Computed values

Calculations on the (010) MgRhSi₂ surface (space group Cmcm) (17.9 Å film) with v2-sregTM yield a work function φ of 3.6 eV.